First-principles data

| Crystal | System | Functional | Remark | Core-level O 1s binding energy (from the vacuum level of the adsorbate-free surface, calibrated to one measured line) [eV] | Core-level O 1s binding-energy shift (relative to the substrate's own line) [eV] | Initial-state part of the O 1s shift (relative to the substrate's own line) [eV] | Final-state (screening) part of the O 1s shift (relative to the substrate's own line) [eV] |
|---|---|---|---|---|---|---|---|
| amorphous HfO2 with 6.7 OH per nm² | surface O atom (bonded to H and Hf, and to Hf of the adsorbate; donating an H bond to O; 0.9 Å below the adsorbate-free surface's top heavy atom) beside the adsorbed product of the step O-H* + O-Hf(NEtMe)3* → (O)2Hf(NEtMe)2* + HNEtMe (earlier: Hf(NEtMe)4 binds at O-H and loses NEtMe as HNEtMe), coverage 0.84 per nm² | r²SCAN ΔSCF on r²SCAN+rVV10 geometries | its lab check passed, but had no case like this; one small patch, and a learned potential made the glass; the product may have lower forms | 536.23 | 1.88 | 0.99 | 0.89 |
| (0001) surface of α-quartz (SiO2) with 9.7 geminal silanol groups per nm² | surface O atom (bonded to Si, and to Al of the adsorbate; accepting an H bond from O; 0.2 Å below the adsorbate-free surface's top heavy atom) beside the adsorbed product of the step O-H* + AlMe3 → O-AlMe2* + CH4, adsorption density 0.70 nm⁻² | r²SCAN ΔSCF on r²SCAN+rVV10 geometries | its lab check passed, but had no case like this; the product may have lower forms | 536.75 | -1.25 | -1.11 | -0.14 |